* gas-phase ligand exchange Al(CH3CH(CH3)O)(CH3)2 + SiH2Cl2 → Al(CH3CH(CH3)O)(CH3)Cl + SiH2ClCH3: ωB97M-V//ωB97X-D3(BJ) (remark: not checked against measurements) 298 K activation enthalpy for the singlet channel measured from the separated-reactant asymptote 64.8 kJ mol⁻¹
* gas-phase reaction ZnH(iPr) → ZnH2 + propene: r2SCAN-D4//PBE0-D3(BJ) (remark: not checked against measurements) Δ‡H at 298 K (one step) 165.0 kJ mol⁻¹
* gas-phase reaction GaCl2(NHEt) → GaCl2(NH2) + C2H4: PBE0-D3(BJ) (remark: not checked against measurements) Δ‡H at 298 K (one step) 289.6 kJ mol⁻¹, entropy of activation at 298 K and 1 bar (one step) 0 J/(mol K)
* gas-phase reaction HfCl3(NHEt) → HfCl3(NH2) + C2H4: CCSD(T)//PBE0-D3(BJ) (remark: not checked against measurements) Δ‡H at 298 K (one step) 309.6 kJ mol⁻¹
* gas-phase reaction SiCl3(CH2CH2CH3) + SiF(OSiH3)3 → SiFCl2(CH2CH2CH3) + SiCl(OSiH3)3, second reactant: a molecular model of a fluoride; surface modeled: silica: PW6B95-D3(BJ)//ωB97X-D3(BJ) (remark: not checked against measurements) 298 K activation enthalpy for the singlet channel measured from the separated-reactant asymptote 152.7 kJ mol⁻¹
* gas-phase reaction HCl + SiH(NH2)3 → H2 + SiCl(NH2)3, second reactant: a molecular model of a hydride on nitride; surface modeled: silicon nitride: r2SCAN-D4//ωB97X-D3(BJ) (remark: not checked against measurements) 298 K activation enthalpy for the singlet channel measured from the separated-reactant asymptote 66.7 kJ mol⁻¹
* gas-phase reaction SiEt4 → SiHEt3 + C2H4: ωB97M-V//PBE0-D3(BJ) (remark: not checked against measurements) Δ‡H at 298 K (one step) 359.4 kJ mol⁻¹, Δ‡G (one step, 298 K, 1 bar) 359 kJ mol⁻¹, Δ‡G (one step, 500 K, 1 bar) 357 kJ mol⁻¹, Δ‡G (one step, 700 K, 1 bar) 355 kJ mol⁻¹
* the gas-phase reaction BHCl2 → BCl + HCl: optB88-vdW//PBE0-D3(BJ) (remark: the same calculation in ωB97M-V missed its lab check on main-group barriers; the saddle lies below the separated products) one-step enthalpy of activation, 298 K 325.0 kJ mol⁻¹
* the gas-phase reaction SiH3(NEt2) + NH3 → SiH3(NH2) + HNEt2: PBE0-D3(BJ) (remark: not checked against measurements; the barrier from the reactants' complex may be much higher) Δ‡H (one step, 298 K, from separated reactants) 90.8 kJ mol⁻¹, entropic term ΔS‡ of the one-step barrier at 298 K and 1 bar, measured from separated reactants -175 J/(mol K)
* the gas-phase reaction SbI3 + H2O → SbI2(OH) + HI: CCSD(T)//PBE0-D3(BJ) (remark: not checked against measurements; the barrier from the reactants' complex may be much higher) Δ‡H (one step, 298 K, from separated reactants) 68.2 kJ mol⁻¹
* gas-phase reaction Ru(C2H5)Cp(CO)2 + cyclo[OSiH2OSiH2OSiH2] → Ru(OSiH2OSiH2OSiH2CH2CH3)Cp(CO)2, second reactant: a molecular model of a siloxane ring of three Si; surface modeled: silica: PBE0-D3(BJ)//ωB97X-D3(BJ) (remark: not checked against measurements; part of the path wasn't followed, so the barrier may be higher) 298 K activation enthalpy for the singlet channel measured from the separated-reactant asymptote 239.3 kJ mol⁻¹
* gas-phase reaction Al(acac)(CH3)2 → Al(CH3C(O)CHC(CH2)O)(CH3) + CH4, acac: acetylacetonate: optB88-vdW//PBE0-D3(BJ) (remark: the same calculation in ωB97M-V missed its lab check on main-group barriers) one-step enthalpy of activation, 298 K 205.2 kJ mol⁻¹
* gas-phase silylation reaction Mo(N(CH3)2)4 + SiH4 → Mo(N(CH3)2)3(SiH3) + HN(CH3)2: PBE0-D3(BJ)//ωB97X-D3(BJ) (ωB97X-V for some structures) (remark: not checked against measurements) 298 K activation enthalpy for the singlet channel measured from the separated-reactant asymptote 99.3 kJ mol⁻¹
* protolytic elimination of CH4 from AlH(CH3)2 + HCl to form AlH(CH3)Cl in the gas phase: CCSD(T)//ωB97X-D3(BJ) (remark: the same calculation in ωB97M-V missed its lab check on activation energies) 298 K activation enthalpy for the singlet channel measured from the separated-reactant asymptote 3.6 kJ mol⁻¹
* protolytic elimination of H2 from SiH2Cl2 + (CH3)3CNH2 to form SiHCl2NHC(CH3)3 in the gas phase: ωB97M-V//ωB97X-D3(BJ) (remark: this method missed its lab check on activation energies) 298 K activation enthalpy for the singlet channel measured from the separated-reactant asymptote 128.8 kJ mol⁻¹
* the gas-phase abstraction YCl3 + H → YCl2 + HCl: CCSD(T)//ωB97X-D3(BJ) (remark: the same calculation in ωB97M-V missed its lab check on activation energies; the saddle lies below the separated products; its basis overbinds saddles with such heavy atoms, so the barrier is probably too low) 298 K activation enthalpy for the doublet channel measured from the separated-reactant asymptote 55.7 kJ mol⁻¹
* gas-phase reaction Zr(NEtMe)4 + H2S → Zr(NEtMe)3(SH) + HNEtMe: ωB97M-V//PBE0-D3(BJ) (remark: not checked against measurements; the barrier from the reactants' complex may be much higher) Δ‡H (one step, 298 K, from separated reactants) 4.0 kJ mol⁻¹, apparent Gibbs free energy barrier of the single step at 298 K and 1 bar, relative to infinitely separated reactants 54 kJ mol⁻¹, apparent Gibbs free energy barrier of the single step at 500 K and 1 bar, relative to infinitely separated reactants 89 kJ mol⁻¹, apparent Gibbs free energy barrier of the single step at 700 K and 1 bar, relative to infinitely separated reactants 122 kJ mol⁻¹
* gas-phase reaction AlCpI2 → AlCp + I2: r2SCAN-D4//PBE0-D3(BJ) (remark: the same calculation in ωB97M-V missed its lab check on main-group barriers; the saddle lies below the separated products; the program warned about an electronic state; a bond opens before this saddle, over an unknown barrier) one-step enthalpy of activation, 298 K 253.3 kJ mol⁻¹
* gas-phase reaction In(iBu)3 → InH(iBu)2 + Me2C=CH2: CCSD(T)//PBE0-D3(BJ) (remark: not checked against measurements) Δ‡H at 298 K (one step) 125.9 kJ mol⁻¹
* gas-phase reaction WCl5 + Si(OH)2(OSiH3)2 → W(OSi(OH)(OSiH3)2)Cl4 + HCl, second reactant: a molecular model of a geminal silanol; surface modeled: silica: PW6B95-D3(BJ)//ωB97X-D3(BJ) (remark: not checked against measurements; strong spin-orbit coupling is left out) 298 K activation enthalpy for the doublet channel measured from the separated-reactant asymptote -19.8 kJ mol⁻¹
* gas-phase reaction Al(CH3CH(CH3)O)(CH3)2 + Si(OH)(CH3)(OSiH3)2 → Al(OSi(CH3)(OSiH3)2)(CH3CH(CH3)O)(CH3) + CH4, second reactant: a molecular model of a silanol beside a methyl; surface modeled: a low-k organosilicate: PW6B95-D3(BJ)//ωB97X-D3(BJ) (remark: not checked against measurements) 298 K activation enthalpy for the singlet channel measured from the separated-reactant asymptote -49.8 kJ mol⁻¹
* gas-phase reaction Hf(CH3O)(MeCp)2(CH3) → Hf(HCHO)(MeCp)2 + CH4: r2SCAN-D4//PBE0-D3(BJ) (remark: the same calculation in ωB97M-V missed its lab check on main-group barriers) one-step enthalpy of activation, 298 K 140.7 kJ mol⁻¹
* the gas-phase reaction Al(dmap)I2 → Al(CH3N(CH2)CH3)I2 + CH3CHO, dmap: 1-dimethylamino-2-propoxide: r2SCAN+rVV10//PBE0-D3(BJ) (remark: the same calculation in ωB97M-V missed its lab check on main-group barriers; the saddle lies below the separated products) one-step enthalpy of activation, 298 K 247.9 kJ mol⁻¹
* gas-phase reaction AlH2(Me-amd) → AlH + HMe-amd, HMe-amd: N,N'-dimethylacetamidine, Me-amd: N,N'-dimethylacetamidinate: r2SCAN-D4//PBE0-D3(BJ) (remark: the same calculation in ωB97M-V missed its lab check on main-group barriers; the saddle lies below the separated products; a bond opens before this saddle, over an unknown barrier) one-step enthalpy of activation, 298 K 250.6 kJ mol⁻¹
* the gas-phase silylation Ti(N(CH3)2)3Cp + SiH4 → Ti(N(CH3)2)3(SiH3) + CpH: PW6B95-D3(BJ)//ωB97X-D3(BJ) (remark: not checked against measurements) 298 K activation enthalpy for the singlet channel measured from the separated-reactant asymptote 228.8 kJ mol⁻¹
* gas-phase reaction TaF4(NHMe) → TaHF4 + HN=CH2: ωB97M-V//PBE0-D3(BJ) (remark: not checked against measurements; the saddle lies below the separated products) Δ‡H at 298 K (one step) 196.0 kJ mol⁻¹, Δ‡G (one step, 298 K, 1 bar) 198 kJ mol⁻¹, Δ‡G (one step, 500 K, 1 bar) 199 kJ mol⁻¹, Δ‡G (one step, 700 K, 1 bar) 201 kJ mol⁻¹
* gas-phase reaction ZnCl(NHEt) → ZnCl(NH2) + C2H4: ωB97M-V//PBE0-D3(BJ) (remark: not checked against measurements) Δ‡H at 298 K (one step) 275.2 kJ mol⁻¹, Δ‡G (one step, 298 K, 1 bar) 277 kJ mol⁻¹, Δ‡G (one step, 500 K, 1 bar) 278 kJ mol⁻¹, Δ‡G (one step, 700 K, 1 bar) 279 kJ mol⁻¹
* gas-phase reaction HfF4 + H2O → HfF3(OH) + HF: CCSD(T)//PBE0-D3(BJ) (remark: not checked against measurements; the saddle lies below the separated products; the barrier from the reactants' complex may be much higher) Δ‡H (one step, 298 K, from separated reactants) 3.1 kJ mol⁻¹
* gas-phase reaction Y(OMe)3 + H2O → Y(OH)(OMe)2 + MeOH: ωB97M(2)//PBE0-D3(BJ) (remark: not checked against measurements; the saddle lies below the separated products; the reactants first form a complex; the barrier from the reactants' complex may be much higher) Δ‡H (one step, 298 K, from separated reactants) -75.0 kJ mol⁻¹
* the gas-phase reaction AlH2Cl → AlH + HCl: PBE0-D3(BJ) (remark: not checked against measurements) Δ‡H at 298 K (one step) 280.5 kJ mol⁻¹, entropy of activation at 298 K and 1 bar (one step) 12 J/(mol K)
* gas-phase reaction Ru(acac)3 + HF → RuF(acac)2 + Hacac, acac: acetylacetonato: r2SCAN-D4//PBE0-D3(BJ) (remark: not checked against measurements; the saddle lies below the separated products; the barrier from the reactants' complex may be much higher) Δ‡H (one step, 298 K, from separated reactants) 70.9 kJ mol⁻¹
* the gas-phase reaction Sc(Me-amd)Cp2 → Sc(CH3)Cp2 + CH3NCNCH3, Me-amd: N,N'-dimethylacetamidinate: ωB97M-V//PBE0-D3(BJ) (remark: this method missed its lab check on main-group barriers; the saddle lies below the separated products; a bond opens before this saddle, over an unknown barrier) one-step enthalpy of activation, 298 K 245.3 kJ mol⁻¹